Simulation summary

At the r2SCAN+rVV10 level, F-43m AlAs(110) on F-43m BAs(110) shows a work of separation W_sep of 1.16 J m-2, a minimum distance across the interface d_min of 2.07 Å and an interface dipole Δ of -0.73 eV.

At the HSE06 + spin-orbit coupling level, Al0.4375In0.5625P/InAs, coherently strained to (001)-oriented InP shows a conduction band discontinuity ΔEc (positive if higher in InAs) of -0.862 eV, a valence band discontinuity ΔEv (positive if higher in Al0.4375In0.5625P) of -0.658 eV, a theoretical Eg(In0.5625Al0.4375P) of 1.839 eV and a theoretical Eg(InAs) of 0.319 eV.

At the HSE level, the cubic Ge(110)/cubic GaAs(110) interface shows a valence band discontinuity ΔEv (positive if higher in Ge) of 0.60 eV. As measured, the interface of Ge with GaAs has a valence band offset of 0.49 eV (in size, average over several faces, amorphous and crystalline Ge, photoemission).

At the r2SCAN+rVV10 level, R-3m PtTe(0001) on Pnnm CuSe2(001) shows a work of separation W_sep of 0.47 J m-2, a minimum distance across the interface d_min of 2.70 Å and a work function of PtTe minus that of CuSe2 of -0.43 eV.

At the r2SCAN+rVV10 with HSE06 band edges level, the orthorhombic MoO3(100)/chalcopyrite MgGeP2(110) interface shows a valence band discontinuity ΔEv (positive if higher in MoO3) of -1.93 eV and a conduction band discontinuity ΔEc (positive if higher in MoO3) of -0.81 eV.

According to r2SCAN+rVV10, a film of tetragonal CsAuCl3(112) on cubic LaAlO3(110) has a work of separation W_sep of 0.51 J m-2, a minimum distance across the interface d_min of 2.60 Å and an interface dipole Δ of -0.60 eV.

At the r2SCAN+rVV10 level, the Pd(110)–SnS monolayer interface (remark: the sheet didn't stay whole) shows an unrelaxed separation energy per unit area of 2.847 J m-2, an interlayer distance of 1.388 Å, a WF of the contact of 4.866 eV and a vacuum level shift on adding the 2D layer of -0.836 eV.

At the r2SCAN+rVV10 level, a film of cubic Ca(110) on half-Heusler YPtSb(110) shows a minimum distance across the interface d_min of 2.73 Å and an interface dipole Δ of -0.75 eV.

At the r2SCAN+rVV10 level, a film of rhombohedral LaAlO3(01-12) (distorted by relaxation) on WS2 monolayer (remark: this method missed its lab check) shows a film's static dielectric constant along the surface normal of 25.6.

At the r2SCAN+rVV10 level, CuAu(101) on Ni2Si(100) (Co2Si structure) shows a work of separation W_sep of 2.69 J m-2, an adhesion work (no more than twice the surface energy of the metal) of 2.69 J m-2, a wetting angle of 24 degrees and an interfacial distance of 1.72 Å.

According to r2SCAN+rVV10, Pd(001) deposited on ReO3(110) (rhenium trioxide type) has an interfacial distance of 1.58 Å.

At the HSE level, erbium substitution for cobalt at the seven-fold CoSi2(001)/Si(001) interface (areal density 1.69 × 10¹⁴ cm⁻²) (remark: another sort of site lies lower; the contact is strongly strained; a lone dopant may differ; an idealized interface; the same calculation in r2SCAN failed its lab check) shows an interfacial interstitial energy relative to the main interface site of -0.17 eV, a ΔE_site (Co-substitutional, at interface, main interface site = 0) of 0.00 eV and an energy at the Co site in bulk CoSi2 relative to the main interface site of 4.07 eV.